DFT results

Task: estimate the GGA-PBEsol result for tetragonal Ni6SbTa (P4/mmm).
Answer: formation energy from the elements -0.27 eV per atom